r2SCAN run on Pca2₁ ZrO2 with 3.12% Al on cation sites and 1.56% Cl on anion sites, stress-free, one quasi-random Zr31AlO63Cl cell, uniform polarization reversal with oxygen crossing the cation planes, through Pbcm (remark: the same calculation in r2SCAN+rVV10 missed its lab check; real films switch at far lower fields) finished: intrinsic coercive field from the maximum slope of the switching path, forward = 14.5 MV/cm, intrinsic coercive field from the maximum slope of the switching path, backward = 14.4 MV/cm
r2SCAN on HSE06 geometries run on HfZrO4 (space group Pc), N on O's site next to Ta on Hf's site, polar orthorhombic phase, Hf and Zr in alternate (001) planes, charge +1, spin 1/2, on the O site with 2 Hf and 1 Zr at a mean 2.11 Å, about C1 symmetry (remark: this charge is never the stable one) finished: N↑ − N↓ summed over all Hf atoms = 0.00 electrons, N↑ − N↓ summed over all N atoms = 0.81 electrons, N↑ − N↓ summed over all O atoms = 0.22 electrons, N↑ − N↓ summed over all Ta atoms = -0.01 electrons, N↑ − N↓ summed over all Zr atoms = -0.01 electrons
DD-r2SCAN run on zinc-blende AlAs (space group F-43m), vacancy of Al, net spin 3 μB at charge 0 and 2 μB at charge -1 (remark: the spin is unsure) finished: configuration coordinate displacement ΔQ for the 0/-1 transition = 3.69 amu^½ Å, largest atomic displacement between the 0 and -1 charge states = 0.21 Å
r2SCAN on r2SCAN+rVV10 geometries run on bare (100)-oriented copper surface, surface Cu atom (bonded to 8 Cu, and to Ge of the adsorbate; level with the adsorbate-free surface's top heavy atom) beside reacted GeH4 (split into GeH3 (on Cu) and H (on Cu)), coverage 0.99 per nm² (remark: other products may be lower) finished: net Bader charge of the copper atom in the ground state = 0.00 e, Bader atomic charge q(Cu) in the core-hole final state, hole charge counted = 0.47 e
HSE06 ΔSCF run on SiO2 on InGaZnO4 (both amorphous, model 2), added N atom (bonded to 2 Ga at 1.91 to 1.95 Å, 1 Zn at 1.95 Å and 1 In at 2.17 Å; 2.2 Å into the amorphous InGaZnO4 from the interface) at an O vacancy with added N (charge -1; 2.2 Å into the amorphous InGaZnO4 from the interface) in a stack (remark: atoms' shifts narrowly missed their lab check; one small model of the interface; includes a wider rearrangement of the stack) finished: XPS binding energy of N 1s from the valence-band edge of amorphous InGaZnO4, with single-line calibration to experiment = 394.10 eV
r2SCAN run on α-gallium(III) nitride, S on the N site adjacent to F in an interstitial position (S_N–F_i), charge 0, Cs symmetry, local vibrational mode: the 4th highest of 7, in a phonon gap finished: angle between the c axis and the displacement of the defect F atom = 88 degrees
TASK run on interstitial H near the interface of SiO2 on relaxed Si0.25Ge0.75(001), 5.7 Å into the amorphous SiO2 from interface 2, bonded to 1 O at charge +1, bonded to 1 Si at charge -1 (remark: one site in one model; its depth differs with its charge; the same calculation in HSE06 missed its lab check) finished: effective U for charge state 0 = -1.23 eV
LAK on r2SCAN geometries run on Ge_B-doped cubic BN (F-43m) at 6.25% B-site occupancy (5.3×10^21 cm^-3), periodic array of neutral dopants, at the undoped r2SCAN lattice, no spin-orbit coupling (remark: the same calculation in HSE06 missed its lab check; the Fermi level is uncertain) finished: εF − εv = 6.298 eV
r2SCAN on r2SCAN+rVV10 geometries run on amorphous MgSiO3, reaction Si-O + H2 → Si-H + H-O of one molecule with one Si-O bond, at one 1.65 Å bond picked for a low transition state, with the attacked Si bonded to 4 O, and the leaving O to 1 Si and 2 Mg at angles of 93° and 113° to the bond (remark: barely checked against measurements; a learned potential made the glass; other bonds change too; probably about 0.2 eV too low, to judge by coupled cluster on molecules; the search is unsure in glasses with a metal; the highest of 2 saddles) finished: transition-state energy relative to the gas-phase molecule and pristine glass = 1.72 eV, E_act with respect to the molecule's most favorable state next to the bond = 1.51 eV
HSE06 on r2SCAN geometries run on amorphous In-Ga-Zn oxide (In:Ga:Zn = 2:3:1), O atom (bonded to 1 In, 1 Ga and 1 Zn; 3.84 Å from the defect) at interstitial H (charge -1; as H on metal; nearest metals Ga at 1.7 Å, In at 2.2 Å, Ga at 2.8 Å, Zn at 2.9 Å and In at 3.0 Å) (remark: such values missed their lab check; a learned potential made the glass; usually not the lowest form at this charge; includes a lasting rearrangement of the glass) finished: ¹⁷O C_Q = 4.71 MHz
HSE06 on r2SCAN+rVV10 geometries run on wurtzite GaN with Nd on 25% of the cation sites, stress-free, one quasi-random Ga36Nd12N48 cell, lowest unconstrained path found for polarization reversal in 48 formula units (remark: the saddle is unconfirmed; 4f levels left out) finished: calculated band gap Eg (at the transition state) = 2.5 eV
DD-r2SCAN run on zinc-blende gallium(III) arsenide, Te on the As site adjacent to an As-site vacancy (Te_As–V_As), net spin 0 μB at charge +2 and 1 μB at charge +1 (remark: one charge is never the lowest (negative U); one vibration describes it poorly; such values missed their lab check) finished: electron–phonon coupling strength (Huang–Rhys factor) in charge state +2, from the geometry of charge state +1 = 37, effective phonon energy ħΩ in charge state +2, along the +2/+1 configuration coordinate = 12 meV, electron–phonon coupling strength (Huang–Rhys factor) in charge state +1, from the geometry of charge state +2 = 40, effective phonon energy ħΩ in charge state +1, along the +2/+1 configuration coordinate = 12 meV, spectral width of the emission at T = 0 K (e⁻ capture, initial q = +2) = 0.12 eV